When n-type conduction in Cu2S3Si (Cmc2_1) is calculated with HSE06 + spin-orbit coupling, the 900 K Seebeck coefficient when doped to 1e+18 carriers per cubic centimeter is -695 μV/K, the 900 K Seebeck coefficient when doped to 1e+19 carriers per cubic centimeter is -497 μV/K, the 900 K Seebeck coefficient when doped to 1e+20 carriers per cubic centimeter is -302 μV/K and the 900 K Seebeck coefficient when doped to 1e+21 carriers per cubic centimeter is -129 μV/K.
When electrons in Na2Sn(C2O4)2 (C2/c) is calculated with HSE06 + spin-orbit coupling, the 900 K Seebeck coefficient when doped to 1e+18 carriers per cubic centimeter is -782 μV/K, the 900 K Seebeck coefficient when doped to 1e+19 carriers per cubic centimeter is -584 μV/K, the 900 K Seebeck coefficient when doped to 1e+20 carriers per cubic centimeter is -385 μV/K and the 900 K Seebeck coefficient when doped to 1e+21 carriers per cubic centimeter is -188 μV/K.
We ran HSE06 + spin-orbit coupling on free holes in Ca3Ga5 (Cmcm) and found that its 900 K Seebeck coefficient when doped to 1e+18 carriers per cubic centimeter is 18 μV/K, its 900 K Seebeck coefficient when doped to 1e+19 carriers per cubic centimeter is 18 μV/K, its 900 K Seebeck coefficient when doped to 1e+20 carriers per cubic centimeter is 18 μV/K and its 900 K Seebeck coefficient when doped to 1e+21 carriers per cubic centimeter is 14 μV/K.
We ran r2SCAN+U + spin-orbit coupling on free holes in Na2NiO2 (Cmc2_1) and found that its 900 K Seebeck coefficient when doped to 1e+18 carriers per cubic centimeter is 894 μV/K, its 900 K Seebeck coefficient when doped to 1e+19 carriers per cubic centimeter is 696 μV/K, its 900 K Seebeck coefficient when doped to 1e+20 carriers per cubic centimeter is 498 μV/K and its 900 K Seebeck coefficient when doped to 1e+21 carriers per cubic centimeter is 298 μV/K.